Computed values

Ba2 F1 In1 O3 (P4/nmm, no. 129), (1 0 0) slab, 8.3 Å thick film by HSE => specific surface energy 0.7 J m-2
VNbO4 (C2/m), (110) surface, 11.0 Å film by r²SCAN => magnetization M 0.3 μB/atom
CeO (Fm-3m), (001) surface, 14.8 Å film by DFT-LDA => work function Φ 1.4 eV
Mo4 Ta3 (R-3m, no. 166) by PET-MAD-S 1.6 (machine-learned potential) => formation energy -0.2 eV per atom